Simulation summary

TiSn4O10 (P-1, no. 2) was studied in r2SCANh, where its theoretical E_g^dir equals 3.63 eV, its bandgap calculated with spin–orbit coupling (SOC) equals 3.63 eV, its crystal density equals 6.50 g/cm^3 and its energy relative to competing phases equals 21 meV atom⁻¹. Within DFT (r2SCAN), UPt6Ga (Cmmm, no. 65) (remark: the magnetic order is undecided) is found to have a maximum local magnetic moment of 1.52 Bohr magnetons, a saturation magnetization of 0.13 T, an absolute value of the spin polarization at E_F of 62 % and an energy advantage of parallel spin alignment over the best alternative arrangement of 1.1 meV per magnetic atom. Within hybrid DFT (HSE06), KSrSiTe3 (Cmce, no. 64) is found to have a theoretical energy band gap of 2.7 eV. The (11-20) facet of Mg3Mo7O24 (R3, no. 146) (on: anion) was studied in r2SCAN+U, where its E_ads(H) on an anion equals -1.53 eV. Within r2SCAN+rVV10, TlGaSe2 (I4/mcm, no. 140) is found to have a crystal density of 6.94 g/cm^3, an energy relative to competing phases of -81 meV atom⁻¹ and an atomization energy per atom of 3.37 eV atom⁻¹. Measurements on it find a density of 6.72 g/cm³ (TlSe type, high-pressure form II, directly measured density). Sr2VSbO6 (Pna21) was studied in hybrid DFT (HSE06), where its atomic volume equals 17 Å³ per atom. Within r2SCAN+U, Lu7CdW4O24 (P1, no. 1) is found to have a heat of formation of -3.0 eV atom⁻¹. RaNb2O3 (I4/mmm, no. 139) was studied in DFT (r2SCAN), where its crystal density equals 7.95 g/cm^3, its atomization energy per atom equals 6.15 eV atom⁻¹ and its density of states at the Fermi level equals 0.42 per eV per atom. RbCaAl3Si5O16 (P-1, no. 2) was studied in hybrid DFT (HSE06), where its theoretical energy band gap equals 6.3 eV. The (100) facet of Sr16Bi7PdPtSc7O48 (P1, no. 1) was studied in DFT (r2SCAN), where its surface energy per unit area equals 1.3 J/m2. Al3VO6 (R3, no. 146) was studied in DFT (r2SCAN), where its bulk elastic modulus equals 247 GPa. The (010) facet of TlRh2O4 (Pmmn, no. 59) (sites: 1) was studied in RPA, on RPBE's structures (remark: relaxed again to a volume 8% larger than its try's), where its O adsorption energy (RPA) equals 3.45 eV. Lu3V8SiO24 (P1, no. 1) was studied in hybrid DFT (HSE06), where its theoretical E_g^dir equals 2.42 eV, its crystal density equals 5.42 g/cm^3 and its energy relative to competing phases equals 122 meV atom⁻¹. Within the study of adsorption in HSE06 (starting from r2SCAN's structures), the (101) facet of CuZn4AlS6 (C222, no. 21) is found to have a ΔE_ads(CO) at the HSE06 level of -0.55 eV. Within r2SCAN+rVV10, Bi2Se (P-3m1) is found to have a crystal density of 8.63 g/cm^3, an energy relative to competing phases of 13 meV atom⁻¹, an atomization energy per atom of 2.83 eV atom⁻¹ and a density of states at the Fermi level of 0.10 per eV per atom. Within DFT (r2SCAN), Sr9Pb3Ir8O36 (R3, no. 146) is found to have a heat of formation of -1.6 eV atom⁻¹.